Simulation summary

Formula, Case, Functional, Remark, Result
Ti solute at the (11-23)[1-100] symmetrical tilt grain boundary in hcp Ru, "substituting on the most compressed Ru site, one solute atom per 0.83 nm²", DFT-r2SCAN, this method missed its lab check, "solute segregation energy, referenced to a substitutional site in bulk Ru (negative values favour segregation) -0.09 eV"
Cu at the Ru(0001)/Si-terminated 3C-SiC(111) coincidence interface, "substituting for Ru 1.2 Å from the interface plane, one solute atom per 0.76 nm², matched at 4:3 surface cells, rotated by 30°, SiC strained by 1.4% and 1.4%", DFT-r2SCAN, "not checked against measurements; an idealized interface, with no sites tried inside the SiC", "solute segregation energy, referenced to a substitutional site in bulk Ru (negative values favour segregation) -0.73 eV"
Al at the coincidence interface of Ru(0001) with β-Si3N4(0001), "one solute atom per 1.58 nm², matched at 25:3 surface cells, rotated by 30°, Si3N4 strained by 2.6% and 2.6%", DFT-PBEsol, "not checked against measurements; an idealized interface, with no sites tried inside the Si3N4", "segregation energy at the most stable site, relative to a substitutional site in bulk Ru (negative = favorable segregation) -0.93 eV"
Ta segregated to the coincidence interface between Ru(0001) and O-terminated alpha-quartz SiO2(0001), "one solute atom per 0.82 nm², matched at 13:4 surface cells, rotated by 13.9°, SiO2 strained by -0.9% and -0.9%", DFT-r2SCAN, "not checked against measurements; an idealized interface, with no sites tried inside the SiO2; a lower, rearranged form isn't counted", "segregation energy at the most stable site, relative to a substitutional site in bulk Ru (negative = favorable segregation) -2.20 eV"
W at the Ru(0001)/TiN(001) coincidence interface, "one solute atom per 1.01 nm², matched at 16:11 surface cells, rotated by 4.3°, TiN strained by 3.1% and -0.2%", DFT-r2SCAN, "not checked against measurements; an idealized interface, with no sites tried inside the TiN", "segregation energy at the most stable site, relative to a substitutional site in bulk Ru (negative = favorable segregation) -0.38 eV"
interfacial Cu in the Ru(0001)/bcc-Ta(110) coincidence-lattice supercell, "substituting on the most compressed Ru site, one solute atom per 0.76 nm², matched at 6:5 surface cells, rotated by 19.5°, Ta strained by 0.2% and -1.8%", DFT-r2SCAN, "not checked against measurements; an idealized interface, with no sites tried inside the Ta", "solute segregation energy, referenced to a substitutional site in bulk Ru (negative values favour segregation) -0.12 eV"